[DFT (LDA)] calcite-type GaBO3 in R-3c: formation energy = -2.42 eV/atom